Computed values

HSE06+SOC predicts that Ge/Si0.59375Ge0.40625 on Si(110) has a conduction band lineup (Si₀.₅₉₃₇₅Ge₀.₄₀₆₂₅ measured from Ge) of -0.0481 eV, a valence band lineup (Ge measured from Si₀.₅₉₃₇₅Ge₀.₄₀₆₂₅) of 0.648 eV, a calculated band gap Eg of Ge of 0.173 eV and a calculated band gap Eg of Si₀.₅₉₃₇₅Ge₀.₄₀₆₂₅ of 0.772 eV. HSE06+SOC gives the GeSn (Sn fraction 0.125)/Si₀.₀₉₃₇₅Ge₀.₇₈₁₂₅Sn₀.₁₂₅ interface (substrate: Ge₀.₉Sn₀.₁(001)) a conduction band lineup (Si₀.₀₉₃₇₅Ge₀.₇₈₁₂₅Sn₀.₁₂₅ measured from Ge₀.₈₇₅Sn₀.₁₂₅) of 0.177 eV, a valence band lineup (Ge₀.₈₇₅Sn₀.₁₂₅ measured from Si₀.₀₉₃₇₅Ge₀.₇₈₁₂₅Sn₀.₁₂₅) of 0.0838 eV, a calculated band gap Eg of Ge₀.₈₇₅Sn₀.₁₂₅ of 0.280 eV and a calculated band gap Eg of Si₀.₀₉₃₇₅Ge₀.₇₈₁₂₅Sn₀.₁₂₅ of 0.542 eV.